First-principles data

r2SCAN predicts that AgGeF5 [C2/c] has a zz component of the Ag electric-field-gradient tensor in its principal axis system of -3.22 ×10²¹ V/m², an asymmetry parameter of the electric field gradient at Ag of 0.18, a zz component of the Ge electric-field-gradient tensor in its principal axis system of 15.0 ×10²¹ V/m², an asymmetry parameter of the electric field gradient at Ge of 0.20, a magnitude of the Ge quadrupole coupling constant of 70.9 MHz and a highest NQR transition frequency for Ge of 11.8 MHz. r2SCAN+U+rVV10 predicts that TlCaFeCl5 [#15] has a zz component of the Tl electric-field-gradient tensor in its principal axis system of 12.9 ×10²¹ V/m², an asymmetry parameter of the electric field gradient at Tl of 0.24, a zz component of the Ca electric-field-gradient tensor in its principal axis system of -2.67 ×10²¹ V/m², an asymmetry parameter of the electric field gradient at Ca of 0.18, a magnitude of the Ca quadrupole coupling constant of 2.63 MHz and a highest NQR transition frequency for Ca of 0.563 MHz.